rocksalt ZnO, (001) plane strained biaxially by -1.6% by GLLB-SC => calculated E_gap 2.18 eV [experiment: unstrained ZnO (phase not stated): band gap 3.37 eV (bulk literature value)]
W2MoO9 (space group No. 65), sheared by +3.38% between the [010] and [100] axes by PBEsol => calculated E_gap 0.20 eV
Mo2AsP (space group P-6m2) by PBE => calculated E_gap 0.00 eV
LiVNBr (space group No. 187), pressurized to 4 GPa by LDA => calculated E_gap 0.00 eV
Cs2Pb2Br5I (space group No. 65), (010) biaxial strain, ε∥ = +1.6%, ε⊥ = 0 by HSE06@PBE => calculated E_gap 2.14 eV
PtPd4RuSi3 (space group No. 6) by r2SCAN => calculated E_gap 0.00 eV
Ga4AlNP4 (space group No. 160) by PBEsol0 => calculated E_gap 1.54 eV
In2PAs (space group No. 6) by r2SCAN0 => calculated E_gap 1.76 eV